anatase TiO2 with 2 Ga for Ti and 2 Sb for Ti in 8 formula units, lowest arrangement found, stress-free, space group P2
functional: r2SCAN+rVV10
remark: not checked against measurements
mean bond length of Sb: 1.973 Å
shortest bond of Sb: 1.960 Å
effective coordination number of Sb: 6
largest displacement of Sb from its ideal site: 0.04 Å
mean bond length of Ti: 1.947 Å
shortest bond of Ti: 1.880 Å